Cl4 K1 Li1 Pb1 [P2₁/m]; r²SCAN+rVV10; field gradient Vzz (K): -1.02 ×10²¹ V/m²; field gradient's asymmetry (K): 0.59; quadrupole coupling size (K): 1.49 MHz; highest NQR line (K): 0.788 MHz; field gradient Vzz (Li): -0.027 ×10²¹ V/m²; field gradient's asymmetry (Li): 0.51